Simulation summary

At the DFT (r2SCAN) level, InAlMo2O8 in P-3m1 (+0.5% biaxial strain in the (0001) plane) shows a lattice parameter a of 5.601 Å, a c lattice constant of 7.173 Å, a theoretical density of 3.933 g/cc, an average nearest-neighbor distance of 1.865 Å, a shortest O–neighbor distance in the first coordination shell of 1.721 Å and a longest O–neighbour distance in the first coordination sphere of 1.893 Å.

According to DFT (PBEsol), Y2SSe2 in Immm (+1.5% biaxial strain in the (100) plane) has an atomic volume of 27.5 Å^3/atom.

According to hybrid DFT (HSE06), Hf6Ga2C in P4/mmm has an atomic volume of 18.8 Å^3/atom.

At the DFT (r2SCAN) level, the beryllium cadmium zinc telluride Be3CdZn3Te7 in R3m, #160 shows an atomic volume of 26.9 Å^3/atom.

At the r2SCAN+SOC level, the Ta-Cu-Zn compound TaCu3Zn2 in P4/mmm, #123 shows a density of electronic states g(E) within roughly 0.2 eV on either side of the Fermi level of 0.384 states/eV per atom.

At the DFT (PBEsol) level, wolframite InO4Ta (-1% uniaxial strain along [010]) shows a static dielectric constant ε0 of 18.1.

According to hybrid DFT (HSE06), the zirconium aluminum carbide Zr2AlC in R3m, #160 has a calculated band gap Eg of 0.00 eV.

According to EAM (force field), the Zr-Ta-Ag-Au compound Zr4Ta4Ag3Au in I4mm, #107 (remark: doubtful: it relaxed to a cell whose proportions differ from the given one's by over 8%) has a bulk elastic modulus of 133 GPa.

According to DFT (PBEsol), ordered Ta1.5Nb1.5Ru in I4mm, #107 has a calculated band gap Eg of 0.00 eV.

At the DFT (r2SCAN) level, ordered AlP0.25As0.5Sb0.25 in P-42m, #111 shows a lattice parameter a of 5.753 Å, a c lattice constant of 5.748 Å, a theoretical density of 3.583 g/cc and an average nearest-neighbor distance of 2.455 Å.

According to r2SCAN+D3(BJ), Rb2P5N in Fmmm has a formation energy of 0.00 eV/atom.

At the r2SCAN+D3(BJ) level, the Ba-Rh-In compound BaRh2In in R-3m, #166 shows an atomic volume of 25.4 Å^3/atom.